Simulation summary

We ran DFT (PBEsol) on the band of the antisymmetric Hf-N stretch of N bonded to two C and Hf (mixed with the torsion of CH3 bonded to N; skeletal bend at N bonded to two C and Hf; 2 modes per cell) at the reacting site after the step C-H* + Hf(NMe2)4 → C-Hf(NMe2)3* + HNMe2 on diamond(111), with one H on each top C atom (0.9 nm² cell) (remark: the product may have lower forms; less sure, as it couples to atoms that were held) and found that its harmonic wavenumber (intensity-weighted mean) is 291 cm-1.

When the surface reaction CHCHCCCHCHCC* + O* ⟶ CCHCCCHCHCC* + OH* on the Rh(100) slab is calculated with harmonic transition-state theory on RPBE//rev-vdW-DF2, the log10 of the forward rate constant in s⁻¹ (200 °C, per site at unit coverages) is 0.7, the log10 of the forward rate constant in s⁻¹ (300 °C, per site at unit coverages) is 2.8, the log10 of the forward rate constant in s⁻¹ (400 °C, per site at unit coverages) is 4.3 and the log10 of the backward rate constant in s⁻¹ (300 °C, per site at unit coverages) is 2.6.

When the recoil ejection of WO from the surface of surface obtained by adding 4.7 O atoms per nm² to bare W(110) (kick along the outward normal to the entire WO group with the ligands it shares with neighbours, 10 W–W, 1 W–O and 2 O–W surface bonds, W 1.15 Å beneath the top atom, cell area 0.85 nm², 0 K) is calculated with r2SCAN molecular dynamics (remark: not checked against measurements), the outward kinetic energy left to the W once it has escaped (estimated after a recoil of 16.07 eV) is 1.36 eV, the outward kinetic energy left to the W once it has escaped (estimated after a recoil of 17 eV) is 3.13 eV and the outward kinetic energy left to the W once it has escaped (estimated after a recoil of 19.02 eV) is 5.24 eV.

We ran HISS on a vanadium dopant on an Al site in wurtzite AlN in P6₃mc (total magnetization (μB): 2 for q = 0, 3 for q = -1) (remark: such barriers missed their lab check, and real ones can be far lower) and found that its Marcus capture barrier (electron capture at charge 0) is 0.14 eV.

When an interfacial N dangling bond backed by three Ga, with F added, in SiO₂ on the polar faces of Al₀.₂₅Ga₀.₇₅N (1.1 Å inside Al₀.₂₅Ga₀.₇₅N from interface 2, SiO₂/Al₀.₂₅Ga₀.₇₅N on the (0001̄) N face) is calculated with HSE06 hybrid DFT (remark: one site in one model; a lower structure may be missing; the passivant doesn't stay bonded at the defect; the defect moves or rebonds away from this site; this method missed its lab check), the transition level above valence band of Al0.25Ga0.75N (0/-1) is 2.45 eV and the transition level above valence band of Al0.25Ga0.75N (-1/-2) is 2.52 eV.

When an interstitial Y in PSG, P/Si = 0.125 (charge state +2, E_F at midgap, averaged over the lowest-energy site of each cell) is calculated with HSE06 on r2SCAN geometries (remark: not checked against measurements; the glass is a bond-switching model; charge or spin leaves the guest in some cells), the solution energy (against a free Y atom) is -5.40 eV.

We ran r2SCAN meta-GGA on an O atom (bonded to 3 In and 1 Ga; 2.90 Å from the defect) at interstitial H (charge -1; as H on metal; nearest metals In at 1.8 Å, Ga at 1.9 Å, Ga at 2.3 Å, In at 2.6 Å and Ga at 3.7 Å) in In-Ga-Zn oxide (amorphous, 3:2:1 metal atomic ratio) (remark: not checked against measurements; a learned potential made the glass; usually not the lowest form at this charge; includes a lasting rearrangement of the glass; without the cell's charged background, about 0.2 eV higher per unit of positive charge; with the core hole its sign may differ) and found that its initial-state O 1s binding-energy shift (relative to its element's mean in the defect-free film) is 0.12 eV and its initial-state O 1s binding-energy shift (relative to the same atom without the defect) is -0.03 eV.

We ran BEEF-vdW on rev-vdW-DF2 geometries on an ordered monolayer of the phosphonic acid C11H25O3P (R-PO(OH)2 → RPO3H* + H*, R = undecyl, H* on a surface anion) on bare wurtzite ZnO(101̄0) (molecules packed at 2.98 per nm², 1 to a cell) (remark: this kind of calculation missed its lab check; such changes were mostly too negative) and found that its change in work function on coating (the step in the vacuum level, with no band bending) is -0.48 eV.

We ran r2SCAN molecular dynamics on one impact of a neutral 25 eV Ar atom on Cl/Si₀.₅Ge₀.₅(100)-(2×1) at a coverage of 1 Cl per dimer atom (θ = 0°, impact point 0.1 Å from the uppermost Si atom, impact parameter 0.64 Å to an Cl at +1.9 Å and 0.10 Å to an Si at 0 Å relative to the top, T_s = 0 K, depth positive below the highest host atom, negative above) (remark: one trajectory, not a mean) and found that its kinetic energy of the projectile (at 1.2 fs) is 25.01 eV, its kinetic energy of the projectile (at 7.1 fs) is 24.93 eV, its kinetic energy of the projectile (at 13 fs) is 23.98 eV, its kinetic energy of the projectile (at 19.3 fs) is 18.23 eV, its kinetic energy of the projectile (at 25.6 fs) is 7.65 eV and its kinetic energy of the projectile (at 29.6 fs) is 4.91 eV.

When an O atom (bonded to 3 Ga; 2.99 Å from the defect) at an O vacancy holding one H (charge -1; as H on metal; the missing O was bonded to 3 Ga; nearest metals Ga at 1.5 Å, Ga at 1.7 Å, Ga at 2.0 Å, Ga at 3.1 Å and Ga at 3.3 Å) in amorphous Ga₂O₃ (a-Ga₂O₃) is calculated with LAK on r2SCAN geometries (remark: such values missed their lab check; a learned potential made the glass; metals trap two of the electrons), the quadrupole coupling C_Q of ¹⁷O is 5.08 MHz.

When an O atom (bonded to 3 In; 3.68 Å from the defect) at interstitial H (charge -1; as a hydroxyl; nearest metals In at 2.5 Å, In at 2.7 Å, In at 2.9 Å, In at 2.9 Å and In at 3.1 Å) in amorphous In₂O₃ (a-In₂O₃) is calculated with LAK on r2SCAN geometries (remark: such values missed their lab check; a learned potential made the glass; the structure isn't a minimum in HSE06; it may ionize in a larger cell; metals trap two of the electrons, and in HSE06 such forms are almost never as stable as charge +1), the quadrupole coupling C_Q of ¹⁷O is 5.14 MHz.

We ran r2SCAN+rVV10 on the reaction La-O-H* + Zr(NMe2)4 → La-O-Zr(NMe2)3* + HNMe2 (next cycle's ligand exchange; following O-H* + LaCp3 → O-La(C5H5)2* + CpH and then O-La(C5H5)2* + H2O → O-La(C5H5)(OH)* + CpH and then O-La(C5H5)(OH)* + H2O → O-La(OH)2* + CpH; the grafted La is bonded to two O and two OH of the surface) on α-cristobalite SiO₂(101) with a single-silanol surface concentration of 4.9 × 10¹⁴ cm⁻² (simulation cell of area 1.63 nm²) (remark: not checked against measurements; the starting surface has a lower form) and found that its reaction energy (from the separated reactants to the separated products) is -1.85 eV, its reaction energy (from the separated reactants to the adsorbed products, before desorption) is -2.97 eV and its desorption energy of the gaseous product is 1.12 eV.